Simulation summary

HSE predicts that PbB$_2$Se$_4$ (space group No. 97) has a calculated band gap of 2.50 eV.
r2SCAN+D3(BJ) gives YFI$_2$ (space group No. 194) (ε$_{biax}$ = -1.5% in the (11$\bar{2}$0) plane) an energy relative to the unstrained cell of 2.264 meV/atom and a mean in-plane stress, positive in tension of -0.897 GPa.
rVV10 gives Sc2HfN3 (space group I4/mmm) a calculated band gap of 0.00 eV.
MGGAC gives Al$_2$Na$_2$S$_3$Se (space group No. 5) a mean electron effective mass of 0.39 electron masses.
r²SCAN predicts that SnMgLi$_2$Se$_2$Te$_2$ (space group No. 5) has a volume of 28.9 Å³ per atom.
GGA-PBEsol predicts that K2MgH3F (space group Immm) (-1% biaxial strain in the (001) plane) has a volume of 15.2 Å³ per atom.
SCAN gives RbMgAgTe2 (space group I-4m2) a volume of 31.7 Å³ per atom.
AM05 gives Bi$_2$FeBa$_3$O$_9$ (space group No. 164) (under +6.75% shear between [11$\bar{2}$0] and [1$\bar{1}$00]) a net magnetic moment of 0.28 μB per atom.
r²SCAN predicts that Zn$_2$AgBa (space group No. 160) has a resistivity times mean free path, ρλ (in the basal plane) of 11.83 10⁻¹⁶ Ω m² and a resistivity times mean free path, ρλ (along c) of 39.48 10⁻¹⁶ Ω m².
r²SCAN predicts that YHfIr2Al (space group I-4m2) (on the lattice of YTiIr2Al) has a density of states within about 0.2 eV of the Fermi level of 0.629 states/eV per atom.
GAM predicts that CaCu2Se2 (space group P-3m1) has a mean electron effective mass of 0.12 electron masses.
GGA-PBEsol gives NiTi$_3$ (space group No. 123) a formation energy of -0.21 eV per atom.
DFT-LDA predicts that high-temperature barium germanate (remark: doubtful: it includes the strain energy of another functional's geometry) has a formation energy of -2.54 eV per atom.
r²SCAN predicts that ZnLaSi (space group No. 119) has a resistivity at 300 K of 107.8 μΩ cm.
TPSS predicts that Al$_4$Ca$_2$Se$_3$S$_5$ (space group No. 1) (remark: doubtful: it includes the strain energy of another functional's geometry) has a formation energy of -1.40 eV per atom.
HSE predicts that V$_2$Rb$_2$Br$_3$Cl$_3$ (space group No. 6) (remark: not the ground state; doubtful: it includes the strain energy of another functional's geometry) has an energy of mixing from RbVBr3 and RbVCl3 in the P63/mmc structure of -39.68 meV/atom.
HSE predicts that Ga$_2$W (space group No. 166) has a density of states within about 0.2 eV of the Fermi level of 0.425 states/eV per atom, a shear modulus (Hill average) of 55.17 GPa, a Young's modulus (Hill average) of 147.6 GPa, an elastic constant C11 of 203.4 GPa, an elastic constant C12 of 127.8 GPa and an elastic constant C13 of 120.4 GPa.
HSE gives ZrTiPd (space group P4/nmm) (remark: without LO-TO splitting) a highest zone-center phonon frequency of 300 cm⁻¹.
HSE predicts that Si7C (space group P-4m2) (at 15 GPa) has a density of states within about 0.2 eV of the Fermi level of 0.017 states/eV per atom.
GGA-PBEsol gives MnV$_3$Ti$_2$ (space group No. 166) a bulk modulus of 181 GPa.
DFT-LDA predicts that WTaSe$_3$Te (space group No. 156) has a volume of 21.4 Å³ per atom.
PET-OMAD-S (machine-learned potential) predicts that hexagonal La2O3 (space group P-3m1) (remark: doubtful: it relaxed to a cell whose proportions differ from the given one's by over 8%) has a shear modulus (Hill average) of 93.89 GPa, a Young's modulus (Hill average) of 232.6 GPa, an elastic constant C11 of 346.2 GPa, an elastic constant C12 of 68.50 GPa, an elastic constant C13 of 92.03 GPa and an elastic constant C33 of 183.6 GPa.
OFR2 gives CuNiRhHf (space group No. 47) a density of states within about 0.2 eV of the Fermi level of 0.281 states/eV per atom and a mean Fermi velocity of 2.951 10⁵ m/s.
r2SCAN0 predicts that BiPb$_2$Ba$_4$AsSb$_2$ (space group No. 6) has a calculated smallest direct gap of 1.303 eV.
r²SCAN gives SnMg$_2$SiN$_4$ (space group No. 121) (5 GPa) a lowest optical phonon at the zone centre (negative if imaginary) of 211.5 cm⁻¹, a mean lattice thermal conductivity at 300 K of 56.54 W/(m K), a lattice thermal conductivity across the c axis at 300 K of 60.74 W/(m K), a lattice thermal conductivity along the c axis at 300 K of 48.14 W/(m K) and a mean lattice thermal conductivity at 300 K with a single isotope of each element of 63.66 W/(m K).
r2SCAN+D3(BJ) predicts that Hf$_2$Se$_3$Te (space group No. 156) has a calculated band gap of 0.00 eV.
HSE06+D3 predicts that SnHf$_2$S$_6$ (space group No. 164) (1 GPa) has a volume of 22.0 Å³ per atom.
r2SCAN+rVV10 gives Pt$_2$InSi$_2$ (space group No. 12) a formation energy of -0.52 eV per atom.
Stillinger-Weber (force field) predicts that Zn$_3$Hg$_3$Se$_4$Te$_2$ (space group No. 8) (0.5 GPa) has a volume of 27.0 Å³ per atom.
r2SCAN+SOC gives AuCd$_5$Pd$_2$ (space group No. 65) a calculated band gap of 0.00 eV.
r²SCAN predicts that HgNa$_2$Br$_2$Cl$_2$ (space group No. 65) has a formation energy of -1.46 eV per atom.
HSE gives Al$_4$Nb$_3$Ti (space group No. 6) a formation energy of -0.37 eV per atom.